Simulation summary

crystal & space group & case & theory & remark & result \\
\hline
GaInO4Zn & R3m & point defect Be_{Ga}, ordered model, charge -1, no free-carrier scattering, averaged over directions & HSE06 (partly with r2SCAN force constants) + T-matrix and Boltzmann transport & the same calculation in r2SCAN missed its lab check on dopants that give free carriers; the defect's scattering is probably a little low; the real, disordered material conducts heat much less well & critical defect concentration for a 10% drop in κ_L at 300 K 6.2e+19 per cm³ \\
3C-CSi & - & point defect As_{i}, charge +5, no free-carrier scattering & PBEsol (partly with r2SCAN force constants) + T-matrix and Boltzmann transport & the same calculation in r2SCAN missed its lab check on dopants that give free carriers; the defect's scattering is probably a little low; may not be converged in the phonon mesh & critical defect concentration for a 10% drop in κ_L at 300 K 1.6e+18 per cm³; critical defect concentration for a 50% drop in κ_L at 300 K 2.8e+19 per cm³ \\
AsGa & - & point defect H_{As}, charge -2, H relaxed off the site, like an interstitial beside a vacancy, no free-carrier scattering & PBEsol (partly with r2SCAN force constants) + T-matrix and Boltzmann transport & the same calculation in r2SCAN missed its lab check on dopants that give free carriers; the defect's scattering is probably a little low; may not be converged in the phonon mesh; from a small supercell, whose images affect the defect strongly; rough, as an atom is too loosely held to be harmonic; rough, as it relaxed to another structure than r2SCAN's; that move may be an artifact of one k-point; rough, as its distortion may be an artifact of one k-point & critical defect concentration for a 10% drop in κ_L at 300 K 1.7e+18 per cm³; critical defect concentration for a 50% drop in κ_L at 300 K 2.8e+19 per cm³ \\
InP & - & point defect O_{i}, neutral & HSE06 (partly with r2SCAN force constants) + T-matrix and Boltzmann transport & the same calculation in r2SCAN missed its lab check; rough, as an atom is too loosely held to be harmonic & critical defect concentration for a 10% drop in κ_L at 300 K 2.5e+18 per cm³; critical defect concentration for a 50% drop in κ_L at 300 K 4.3e+19 per cm³ \\
cubic diamond (C) & - & Mn on C's site, charge +1, 2 unpaired electrons, no free-carrier scattering & HSE06 (partly with r2SCAN force constants) + T-matrix and Boltzmann transport & the same calculation in r2SCAN missed its lab check on dopants that give free carriers; leaves out scattering by the defect's spin or reorientation; from a small supercell, whose images affect the defect strongly & critical defect concentration for a 10% drop in κ_L at 300 K 1.5e+18 per cm³; critical defect concentration for a 50% drop in κ_L at 300 K 2.2e+19 per cm³ \\
diamond cubic Si & Fd-3m & interstitial W, neutral & PBEsol (partly with r2SCAN force constants) + T-matrix and Boltzmann transport & the same calculation in r2SCAN missed its lab check; from a small supercell, whose images affect the defect strongly & critical defect concentration for a 10% drop in κ_L at 300 K 1.8e+18 per cm³; critical defect concentration for a 50% drop in κ_L at 300 K 3e+19 per cm³ \\
β-Ga2O3 & C2/m & F on O's site, threefold (two octahedral Ga neighbors) O site, charge +1, no free-carrier scattering, averaged over directions & HSE06 (partly with r2SCAN force constants) + T-matrix and Boltzmann transport & the same calculation in r2SCAN missed its lab check on dopants that give free carriers; the defect's scattering is probably a little low & critical defect concentration for a 10% drop in κ_L at 300 K 2.1e+20 per cm³ \\
MgO & - & point defect Zn_{Mg}, neutral & HSE06 (partly with r2SCAN force constants) + T-matrix and Boltzmann transport & the same calculation in r2SCAN missed its lab check & critical defect concentration for a 10% drop in κ_L at 300 K 5.5e+19 per cm³ \\
α-Al2O3 & R-3c & N on O's site, neutral, 1 unpaired electron, averaged over directions & HSE06 (partly with r2SCAN force constants) + T-matrix and Boltzmann transport & the same calculation in r2SCAN missed its lab check; leaves out scattering by the defect's spin or reorientation & critical defect concentration for a 10% drop in κ_L at 300 K 4.7e+20 per cm³ \\
zinc-blende GeSi & F-43m & Cu on Ge's site, ordered model, charge -1, no free-carrier scattering & HSE06 (partly with r2SCAN force constants) + T-matrix and Boltzmann transport & the same calculation in r2SCAN missed its lab check on dopants that give free carriers; rough, as its electronic state depends on the k-points; the real, disordered material conducts heat much less well; the force constants are rough & critical defect concentration for a 10% drop in κ_L at 300 K 5.5e+17 per cm³; critical defect concentration for a 50% drop in κ_L at 300 K 1.4e+19 per cm³ \\
AlN & - & point defect Cl_{N}, neutral, Cl relaxed off the site, averaged over directions & PBEsol (partly with r2SCAN force constants) + T-matrix and Boltzmann transport & the same calculation in r2SCAN missed its lab check; the change in the bonds probably reaches beyond the atoms calculated & critical defect concentration for a 10% drop in κ_L at 300 K 1.6e+18 per cm³; critical defect concentration for a 50% drop in κ_L at 300 K 2.6e+19 per cm³ \\